First-principles data

DFT (r2SCAN) run on intermetallic AgW3 in Fm-3m (remark: doubtful) finished: average band velocity magnitude at EF = 2.585 10⁵ m/s
DFT (PBEsol) run on Al4SiO8 in C2/m, (001) in-plane biaxial strain of -3.6% finished: theoretical VBM–CBM gap = 5.08 eV [measured: unstrained Al4SiO8 (mullite, Pbam): band gap = 7.7 eV (single crystal, electron energy loss)]
PET-OMAD-S (machine-learned potential) run on Mg3SSe2 in P3m1 finished: volume = 24.9 Å3/atom
DFT (r2SCAN) run on Cs2CrF5 in P4/mmm finished: density = 3.990 g/cc, average nearest-neighbor distance = 2.208 Å, cell length a = 6.602 Å, cell length c = 3.942 Å, mean bond length between the Cr site and its 6 nearest neighbours = 1.927 Å